crystal & space group & method & result \\
\hline
SrIn(BO$_3$)$_2$ & R-3, no. 148 & r2SCAN & shear modulus μ 38.2 GPa; Young's modulus 102 GPa; Poisson ratio 0.33; mass per unit volume 4.24 g/cm3; K 95.5 GPa; A^U 1.6 \\
Ag$_2$BiScSe$_4$ & P2/m, no. 10 & r2SCAN shifted to the HSE06 gap & refractive index extrapolated to infinite wavelength 3.58; high-frequency dielectric constant 12.8; RI at 589 nm 5.05; birefringence in the long-wavelength limit 0.357; birefringence (λ = 589 nm) 1.304; absorption threshold for vertical transitions at α = 1 μm⁻¹ 1.84 eV \\
ScMg$_5$ & Cmmm, no. 65 & r2SCAN & principal component of the electric field gradient at the scandium site -0.23 ×10²¹ V/m²; EFG asymmetry (Sc) 0.98; modulus of the scandium nuclear quadrupole coupling e²Qq/h 1.24 MHz; highest-frequency Sc NQR line 0.239 MHz \\
Zr2NbGe6 & C222 & r2SCAN & reflectivity for light of wavelength 450 nm 58 %; reflectivity for light of wavelength 550 nm 57 %; reflectivity for light of wavelength 633 nm 56 %; reflectivity for light of wavelength 650 nm 57 % \\
SrLa2Ru & P-3m1 & r2SCAN & volume magnetization μ$_{0M}$ 0.018 T; spin polarisation at the Fermi level 8 % \\
Y$_2$PtSi$_2$ & P4/mbm, no. 127 & r2SCAN & nearest-neighbour Si–Si distance 2.46 Å; minimum platinum–silicon bond distance d$_{min}$ 2.52 Å; minimum yttrium–silicon bond distance d$_{min}$ 2.88 Å \\
C12H14Br2N2Zn & C2/c & r2SCAN+rVV10 & average QTAIM charge of N -1.22 e; average QTAIM charge of H 0.17 e; average QTAIM charge of Zn 1.10 e; average QTAIM charge of C 0.02 e; average QTAIM charge of Br -0.64 e \\
Ca$_3$Cu$_4$Al$_2$ & C2/m, no. 12 & r2SCAN & Ca 3d projected DOS at the Fermi level (states/eV per Ca atom) 0.41; Cu 3d projected DOS at the Fermi level (states/eV per Cu atom) 0.11; Al 3p projected DOS at the Fermi level (states/eV per Al atom) 0.85 \\
Mg$_2$Cu$_2$Al & Immm, no. 71 & r2SCAN & imaginary dielectric function ε$_2$ (interband only) at 0.5 eV 80; imaginary dielectric function ε$_2$ (interband only) at 0.75 eV 67; imaginary dielectric function ε$_2$ (interband only) at 1 eV 35; imaginary dielectric function ε$_2$ (interband only) at 1.25 eV 21; imaginary dielectric function ε$_2$ (interband only) at 1.5 eV 16; imaginary dielectric function ε$_2$ (interband only) at 2 eV 13 \\
MgZn$_6$Ga$_{12}$ & R-3, no. 148 & r2SCAN & reflectivity for light of wavelength 450 nm 81 %; reflectivity for light of wavelength 550 nm 83 %; reflectivity for light of wavelength 633 nm 84 %; reflectivity for light of wavelength 650 nm 84 % \\
AuSb2As & Cm & r2SCAN & per-atom electron population of the occupied As(4s) states 1.8; occupied As 4s band centre relative to E$_F$ -11.03 eV; per-atom electron population of the occupied As(4p) states 3.5; occupied As 4p band centre relative to E$_F$ -3.57 eV \\
SrPb$_2$O$_2$Te & P2$_1$/m, no. 11 & r2SCAN+rVV10 & electron effective mass for density of states calculations 2.4 m₀; 300 K effective density of conduction-band states N$_C$ 9.4e+19 cm⁻³; energy separation to the next conduction band 0.30 eV; effective mass (holes) 0.74 m₀; DOS effective mass m*$_{DOS}$ (holes) 2.0 m₀; valence band effective density of states N$_v$ at 300 K 7.2e+19 cm⁻³ \\
RbMgRuCl$_6$ & P312, no. 149 & r2SCAN+rVV10 & in-plane electron effective mass m*$_{ab}$ 22 m₀ \\
Ta$_8$W$_2$Mo & C2/m, no. 12 & r2SCAN & V/N 17.4 Å³/atom \\
Sc2FeCo2 & Immm & r2SCAN & intraband plasma frequency 3.06 eV; r.m.s. Fermi speed 2.98 ×10⁵ m/s; bulk resistivity × electron mean free path 17.0 ×10⁻¹⁶ Ω m²; lowest plasma frequency ω$_p$ 2.05 eV; ω$_p$,max 3.78 eV; best-axis ρλ 11.4 ×10⁻¹⁶ Ω m² \\
MnNb$_2$Se$_6$ & C2/m, no. 12 & r2SCAN+rVV10 & logarithmic volume derivative of the magnetic moment 0.20; K 31.3 GPa \\